WSi2 in P63/mmc, hexagonal, non-spin-polarized; r²SCAN; density 10.25 g/cm³; cohesive energy 5.23 eV/atom; states at Fermi level 0.596 per eV per atom [lab value: WSi2 (I4/mmm): density = 9.86 g/cm³]
Li2Fe3F8 in P-1; r²SCAN+U; density 3.82 g/cm³; energy above competing phases 29 meV/atom
AgMoF6 in P-1; r²SCAN+U; density 4.26 g/cm³; energy above competing phases -39 meV/atom
Ni2Te3 in R-3m; r²SCAN+rVV10; density 7.75 g/cm³; energy above competing phases 31 meV/atom; cohesive energy 3.67 eV/atom; states at Fermi level 0.53 per eV per atom [lab value: NiTe1.5 (alloy): density = 7.87 g/cm³ (powder, X-ray density)]
ThRu2Si2 in I4/mmm; r²SCAN; density 9.44 g/cm³; cohesive energy 6.57 eV/atom; states at Fermi level 0.45 per eV per atom
Li2BaMg(PO4)2 in P-3, trigonal; r²SCAN; density 3.90 g/cm³; energy above competing phases 0 meV/atom; cohesive energy 5.45 eV/atom
LiMgPtSb in F-43m; r²SCAN; density 8.33 g/cm³; cohesive energy 3.37 eV/atom; states at Fermi level 0.13 per eV per atom
GaSbO4 in P21/c, monoclinic; r²SCAN; density 6.54 g/cm³; energy above competing phases -100 meV/atom; cohesive energy 4.59 eV/atom [lab value: GaSbO4 (tetragonal, P42/mnm): density = 6.54 g/cm³ (powder, experimental density)]
Ba2MnSb2 in Ibam, orthorhombic; r²SCAN+rVV10; density 5.28 g/cm³; energy above competing phases -32 meV/atom; cohesive energy 3.77 eV/atom
CuB2O4 in I-42d, tetragonal; r²SCAN; density 4.01 g/cm³; energy above competing phases -49 meV/atom; cohesive energy 6.04 eV/atom [lab value: density = 3.859 g/cm³ (298 K)]
Fe2(OH)F5 in C2, monoclinic; r²SCAN+U; density 3.77 g/cm³; energy above competing phases -4 meV/atom
VBrCl in P63mc; r²SCAN+rVV10; density 3.98 g/cm³; energy above competing phases 10 meV/atom; cohesive energy 4.09 eV/atom
NaCl in P42/mnm; r²SCAN; density 1.59 g/cm³; energy above competing phases 114 meV/atom; cohesive energy 3.17 eV/atom [lab value: NaCl (Fm-3m): cohesive energy = 3.3 eV per atom (single crystal, 0 K, Born-Haber cycle); NaCl (rock salt, Fm-3m): density = 2.165 g/cm³]
H2SCl2O4 in Cm, monoclinic; PBE+D3; density 2.04 g/cm³
LaEuO2Se in Cmcm, orthorhombic; GGA-PBE; density 6.56 g/cm³; energy above competing phases 44 meV/atom; cohesive energy 5.78 eV/atom; states at Fermi level 1.61 per eV per atom
Ti3Rh in Pm-3n, cubic; r²SCAN; density 6.50 g/cm³; cohesive energy 5.31 eV/atom; states at Fermi level 0.965 per eV per atom
V2OI2 in I4/mmm, tetragonal; r²SCAN+rVV10; density 5.29 g/cm³; cohesive energy 4.38 eV/atom
ordered ThI0.5Cl3.5 in C2, monoclinic; r²SCAN+rVV10; density 4.51 g/cm³; energy above competing phases 49 meV/atom; cohesive energy 4.72 eV/atom
Co3Ni2Be4P in P4mm; r²SCAN; density 6.81 g/cm³; energy above competing phases 20 meV/atom; cohesive energy 4.61 eV/atom; states at Fermi level 0.31 per eV per atom
KGdBe2Ge2 in P-3m1, trigonal; r²SCAN; density 4.65 g/cm³; energy above competing phases 113 meV/atom; cohesive energy 3.72 eV/atom; states at Fermi level 0.15 per eV per atom
EuPt2Sb in P63/mmc, hexagonal; r²SCAN; density 12.76 g/cm³; energy above competing phases 124 meV/atom; cohesive energy 4.84 eV/atom; states at Fermi level 1.12 per eV per atom
YbHf2Ta3Ge3 in P4/nmm, tetragonal; r²SCAN; density 12.46 g/cm³; energy above competing phases 31 meV/atom; cohesive energy 6.17 eV/atom; states at Fermi level 0.40 per eV per atom
Li2CaGeO4 in I-42m, tetragonal; r²SCAN; density 3.66 g/cm³; energy above competing phases -15 meV/atom; cohesive energy 5.01 eV/atom
LuCo4In in F-43m, cubic; r²SCAN; density 10.13 g/cm³; energy above competing phases 39 meV/atom; cohesive energy 4.42 eV/atom; states at Fermi level 1.15 per eV per atom